crystal, system, functional, remark, "log₁₀(k_0/s⁻¹) at 25 °C, with the zero-point term absorbed into the prefactor k_0", "log10 rate coefficient (s⁻¹, molecule already at the bond, 400 °C)", "log10 per-bond rate (s⁻¹, equilibrated with 1 bar of gas, 400 °C)", "log₁₀(k_0/s⁻¹) at 400 °C, with the zero-point term absorbed into the prefactor k_0", "log10 rate coefficient (s⁻¹, molecule already at the bond, 900 °C)", "log10 per-bond rate (s⁻¹, equilibrated with 1 bar of gas, 900 °C)"
Si36N22C28H54 model of a-SiCN:H at 39 at% H, "reaction Si-C + NH3 → Si-NH2 + H-C of one molecule with one Si-C bond, one representative site, d(Si–C) = 1.9 Å, attacked Si bound to 1 N + 3 C, leaving C to 1 H + 3 Si, ∠Si–C–X = 104°, 110°, 121°", transition-state theory on r2SCAN+rVV10, not checked against measurements; the glass is a bond-switching model; no tunnelling or back reaction, 15.8, -5.0, -14.9, 14.2, 2.8, -6.3